Computed values

At the LAK on r2SCAN geometries level, an In atom (bonded to 6 O at 2.05 to 2.42 Å) in amorphous InGaZnO4 of low density (5.53 g/cm³) (defect-free, quenched sample 8) (remark: such values missed their lab check, which had only other elements; a learned potential made the glass) shows a quadrupole coupling C_Q of ¹¹⁵In of -202 MHz.
At the rev-vdW-DF2 level, gaseous Ga(dmap)2Cl (from the crystal with space group P-1, 2 formula units per primitive cell) shows a dipole moment of 2.19 D, a lowest harmonic wavenumber of 30 cm-1, a mean Ga-Cl bond length of 2.221 Å, a mean Ga-O bond length of 1.868 Å and a mean Ga-N bond length of 2.201 Å.
According to rev-vdW-DF2, the band of the N-H stretch of weakly hydrogen-bonded NH bonded to two Si (one mode per cell) at the reacting site before the step N-H* + SiMe3Cl → N-SiMe2Cl* + CH4 on β-Si₃N₄(0001) covered with NH₂ (6.0 nm⁻²) and NH (6.0 nm⁻²) (supercell cross-section 1.5 nm²) has a mean length of the stretching bonds of 1.032 Å.
At the LDA level, an α-In₂Se₃/α-In₂Se₃ bilayer (top layer fourfold side up, bottom layer fourfold side down, stacking AbBcA BaCcB) (out-of-plane pressure of 1 GPa, stacking labeled bottom to top, anions in uppercase) (remark: not checked against measurements; a layer's own planes slip at some shifts, so it may keep its form only by symmetry) shows a valence band maximum relative to the vacuum above of -5.007 eV and a conduction band minimum relative to the vacuum above of -4.617 eV.
At the BEEF-vdW on rescaled rev-vdW-DF2 geometries level, O in place of one Ti atom 2.2 Å below the TiN(100) surface (O relaxes off the site) (remark: the same calculation in rev-vdW-DF2 missed its lab check on pure metals; run without spin, though it may be magnetic) shows a substitution energy (O taken from gaseous H2O minus H2, Ti returned to solid Ti) of 5.01 eV.
At the HSE level, a F-on-O substitution (F_O) in hexagonal GeO₂ (charge 0, spin 1/2, about C1 symmetry, nucleus: O with 2 Ge at 1.73 to 1.78 Å, 1.78 Å from the atom with the most spin) (remark: this charge is never the stable one) shows a principal ¹⁷O hyperfine value (smallest in size) of -72.2 MHz, a principal ¹⁷O hyperfine value (middle in size) of -73.0 MHz, a principal ¹⁷O hyperfine value (largest in size) of -114 MHz and a core-polarization part of the isotropic ¹⁷O hyperfine coupling of 9.61 MHz.
At the HSE06 on r2SCAN geometries level, an O atom (bonded to 1 In and 2 Ga; 2.78 Å from the defect) at an O vacancy (charge 0; the missing O was bonded to 1 In, 2 Ga and 1 Zn; nearest metals Ga at 1.6 Å, In at 1.7 Å, Ga at 2.5 Å, Zn at 2.6 Å and In at 3.8 Å) in amorphous In-Ga-Zn-O (In:Ga:Zn = 1:2:1) (remark: such values missed their lab check; a learned potential made the glass) shows a quadrupole coupling C_Q of ¹⁷O of 5.27 MHz.
According to r²SCAN, antipolar orthorhombic (Pbca) HfO2 with Ce on 12.5% of the cation sites, with the dopants filling adjacent cation planes in turn, normal to the polar phase's a axis (Hf₂₈Ce₄O₆₄ periodic cell, no epitaxial constraint, relaxed lattice) has a shortest edge of the pseudocubic cell of 5.063 Å, a middle edge of the pseudocubic cell of 5.110 Å and a longest edge of the pseudocubic cell of 5.277 Å.
According to RPBE//rev-vdW-DF2, the reaction Rh(acac)* + O* → Rh(CH3C(O)CHC(CH2)O)* + OH* on Rh(111) (acac: acetylacetonate) (remark: the barrier may be too low, as DFT didn't follow the whole path) has an activation barrier from the separately adsorbed reactants of 1.18 eV.
According to r2SCAN on HSE06 geometries, a C-on-N substitution (C_N) in AlN (charge +2, spin 1/2, about Cs symmetry, nucleus: C with 1 N at 1.59 Å and 4 Al at 1.95 to 2.30 Å, part of the defect and with the most spin) (remark: this charge is never the stable one; the ground state is unsure) has a net spin on the atom (in its Voronoi cell) of 0.603 electrons.
At the ωB97X-D3(BJ) level, the metathesis reaction NbBr₅ + AlH(CH₃)₂ → NbHBr₄ + Al(CH₃)₂Br in the gas phase shows a Nb-H distance (new bond in the first product) of 1.69 Å, a Nb-H Mayer bond order (new bond in the first product) of 0.94, a Hirshfeld charge on the Nb in the first product of 0.59 e, a Al-Br distance (new bond in the second product) of 2.27 Å, a Al-Br Mayer bond order (new bond in the second product) of 1.12 and a Hirshfeld charge on the Al in the second product of 0.55 e.
At the rev-vdW-DF2//r2SCAN+rVV10 level, Si₂Cl₆ on mono-Cl-terminated Si(100)-(2×1), both dimer atoms carrying one Cl each (non-dissociative adsorption, θ = 0.85 nm⁻²) (remark: not checked against measurements) shows an adsorption energy (negative if bound) of -0.36 eV.
According to RPBE ΔSCF on r2SCAN+rVV10 geometries, a C atom (in C8H13Pt; bonded to H and 2 C) of reacted Pt(MeCp)Me3 (split into C8H13Pt (on W) and CH3 (on W)) on W(110) (clean surface) (surface coverage 0.88 nm⁻²) (remark: not checked against measurements; other products may be lower) has a core-level C 1s binding-energy shift (relative to C bonded to H, 2 C and Pt in gaseous Pt(MeCp)Me3, 1.41, 1.43 and 2.33 Å from its heavy neighbours, after adding the adsorbate-free surface's work function) of -1.84 eV.
According to HSE, Heusler ScNi₂Ga (remark: not checked against measurements; this method has a lower state, which isn't used) has a Fermi surface area summed over both spins of 35.7 Å⁻², a mean Fermi velocity of 6.83 ×10⁵ m/s and a density of states at the Fermi level of 0.442 states/(eV atom).
At the LDA level, a 4-layer stack of InSe in AbbA BccB CbbC AccA stacking (sites lettered from the bottom, anions in capitals) (remark: not checked against measurements) shows a valence band maximum relative to the vacuum above of -5.558 eV and a conduction band minimum relative to the vacuum above of -4.867 eV.
At the r2SCAN+rVV10 level, the reaction Si-O + H2O → Si-OH + H-O of one molecule with one Si-O bond in methyl-terminated OSG (SiCOH) with Me/Si ≈ 0.33 (Si₃₀C₁₀O₅₅H₃₀ cell) (TS for attack on Si with 4 O ligands, at one bond of length 1.62 Å selected for a low transition state, leaving O attached to 2 Si at 122° relative to the bond) (remark: the glass is a bond-switching model) shows a Bader charge of the attacked Si of 3.26 e, a Bader charge of the leaving O of -1.56 e, a Bader charge of the molecule's O of -1.38 e and a Bader charge of the transferred H of 0.66 e.